First-principles data

We ran r2SCAN+rVV10 on SiS (Pnma, orthorhombic) (treated as non-magnetic) and found that its ΔEf is -0.1 eV per atom.